Simulation summary

[PET-OMat-S (machine-learned potential)] As1 Ga7 N2 P4 [R3m, No. 160]: C44 = 42.56 GPa, polycrystalline Poisson's ratio ν (Hill average) = 0.256, empirical Vickers hardness estimate = 7.124 GPa, polycrystalline longitudinal sound velocity = 5.612 km/s, aggregate shear-wave velocity VS = 3.215 km/s, θD from the mean sound velocity = 401.5 K